Crystal  Symmetry  Case  Theory  Remark  Result
Pt₅B₂  C2/c, No. 15  (111̄) slab  r2SCAN+rVV10  -  workfunction 5.47 eV
Cd₂ZnTe₂Se  Cc, No. 9  -  r2SCAN+rVV10  -  average volume per atom 30.1 Å3/atom
Li₂FeAlO₄  C222₁, No. 20  (111) slab  r2SCAN+U  may be polar  surface energy σ 1.40 J/m^2
SrCo₂(AsO₄)₂  P1̄, No. 2  neutral V_O defect, O-rich growth conditions  r2SCAN+U  -  defect formation energy 2.46 eV
Zn₁₆Si₁₇Sb₃₁  C2, No. 5  NSP calculation  HSEsol  -  ρ 5.17 g/cm^3
Mo₃B₂  P4/mbm, No. 127  -  r²SCAN  −1.15 eV on another face  ΔE_ads(H₂O) at the r²SCAN level -0.80 eV
Fe2CoGa  F-43m  -  r²SCAN  -  ρ × λ 8.2 10⁻¹⁶ Ω m²; resistivity times electron mean free path along the axis where the product is smallest 8.2 10⁻¹⁶ Ω m²; highest ρλ among the transport axes 8.2 10⁻¹⁶ Ω m²; degree of current spin polarization (negative when minority-spin dominated) 76 %
NaTeF₅  Pnma, No. 62  (102) slab  r2SCAN+rVV10  perhaps lowered by a distortion  surface energy σ 0.32 J/m^2
LuZrN₂  R3̄m, No. 166  -  r²SCAN  -  average volume per atom 12.5 Å3/atom
Y₂Ni₇  R3̄m, No. 166  -  r²SCAN  -  average volume per atom 13.8 Å3/atom
LiNiPO4  Pnma  (010) surface  r2SCAN+rVV10  about 0.8 eV less on a face of like energy  EA (semi-local DFT) 3.21 eV; ionization potential (semilocal DFT) 6.17 eV
Cs2HgSnTe4  I-42m  (110) surface  r2SCAN+rVV10  -  surface energy σ 0.27 J/m^2
Ba₂CdTe₃  Pnma, No. 62  -  HSE06 with spin-orbit coupling where it matters, at 300 K  -  HSE06 density-of-states hole mass mdh 0.61 m₀
WMn₂Ni₉  P4/mmm, No. 123  -  r²SCAN  -  compression modulus 208 GPa
Hg₃TiO₂F₆  R3̄m, No. 166  -  HSE06+D3  -  E_form -2.02 eV atom⁻¹
In₄AsP₃  I4̄2m, No. 121  (102) slab  the study of adsorption in HSE06 (starting from r2SCAN+rVV10's structures)  -  E_ads(O) from HSE06 1.07 eV; E_ads(S) from HSE06 0.37 eV; oxygen adsorption energy minus sulfur adsorption energy with the HSE06 hybrid functional 0.705 eV